Formula & Symmetry & Case & Method & Result \\
\hline
SnGeSeTe & R3m & uniaxially strained by +3% along [0001], zero transverse strain & HSE06 & theoretical band gap 0.3 eV \\
WMoIrRh & Pmmm & - & PBEsol & B$_{0}$ 332 GPa \\
Ti$_{2}$N$_{2}$BrI & Pmm2 & - & PET-OMAD-S+D3(BJ) (machine-learned potential) & V/N 18 A^3/atom \\
InGaTe3 & P63/mmc & - & r2SCAN & V/N 32 A^3/atom \\